When an O atom (bonded to 1 In, 1 Ga and 1 Zn; 3.56 Å from the defect) at an O vacancy (charge 0; the missing O was bonded to 1 In and 3 Zn; nearest metals Zn at 1.6 Å, In at 1.7 Å, Zn at 1.8 Å, Zn at 2.8 Å and Zn at 3.3 Å) in amorphous InGaZnO4 is calculated with HSE06 on r²SCAN geometries (remark: such values missed their lab check; a learned potential made the glass; includes a lasting rearrangement of the glass), the quadrupole coupling C_Q of ¹⁷O is -3.43 MHz.